{"compound": "NaV2WO8", "space_group": "P2, no. 3", "method": "r2SCAN+U", "remark": "the magnetic order is undecided", "maximum local magnetic moment [μB]": 0.76, "magnetization [T]": 0.08, "E(lowest non-FM order) − E(FM) [meV per magnetic atom]": 0.2}